Computed values

SrCaSb4 [P-1]; DFT (PBEsol) (remark: without LO-TO splitting); top optical phonon: 175 cm⁻¹
Sr2MgAl2In [Cm, no. 8]; r2SCAN meta-GGA; density: 3.647 g/cm³; mean distance to the nearest neighbour: 3.040 Å; lattice constant a: 11.59 Å; lattice constant b: 4.920 Å; lattice constant c: 8.049 Å; β of the conventional cell: 133.0 °
Cs3RbAu2P2 [Pm, no. 6], -1.5% isotropic strain within the (001) plane; r2SCAN0; calculated band gap: 2.08 eV
KAlTe2 [C2, no. 5], fixed KAlSe2 cell; DSH; calculated band gap: 2.95 eV